Computed values

uncovered (110) face of tantalum, surface Ta atom (bonded to 10 Ta, and to O of the adsorbate; 0.1 Å above the adsorbate-free surface's top heavy atom; one of 7 alike) beside reacted RuO4 (split into ORu (on Ta) and 3 × O (on Ta)), adsorbed at an areal density of 0.81/nm² by r2SCAN ΔSCF on r2SCAN+rVV10 geometries (remark: its lab check passed, but had no case like this; other products may be lower) => core-level Ta 4f7/2 binding energy (from the Fermi level, calibrated to one measured line) 22.30 eV, core-level Ta 4f7/2 binding-energy shift (relative to the substrate's own line) 0.73 eV, initial-state part of the Ta 4f7/2 shift (relative to the substrate's own line) 0.76 eV, final-state (screening) part of the Ta 4f7/2 shift (relative to the substrate's own line) -0.03 eV
adsorbate-free cubic-phase TaN(100) with structural distortion, surface Ta atom (bonded to 5 N, and to Cl of the adsorbate; 0.6 Å below the adsorbate-free surface's top heavy atom; one of 2 alike) beside intact adsorbed BCl3, adsorbed at an areal density of 0.65/nm² by r2SCAN ΔSCF on r2SCAN+rVV10 geometries (remark: its lab check passed, but had no case like this; the thin slab distorts; the surface is metastable, as it has a lower form; the slab is probably too thin, so it may be 0.4 eV off; its calibration, in a metal, may not carry over; a bond of the surface opens) => core-level Ta 4f7/2 binding energy (from the Fermi level, calibrated to one measured line) 23.87 eV